Simulation summary

At the rev-vdW-DF2//r²SCAN+rVV10 level, the reaction Ge (adatom) + Si (top layer) → Ge (top layer) + Si (adatom) (incorporation of an adatom) on clean Si(001)-(2×1) under +1.5% biaxial strain (surface supercell of 2.44 nm²) (remark: not checked against measurements) shows a reaction energy for incorporation (negative = exothermic) of 0.05 eV.
According to r²SCAN+rVV10, the reaction Al (adatom) + Ge (top layer) → Al (top layer) + Ge (adatom) (incorporation of an adatom) on bare Ge(001)-2×1 surface (surface supercell of 2.56 nm²) (remark: not checked against measurements) has a reaction energy for incorporation (negative = exothermic) of -0.14 eV.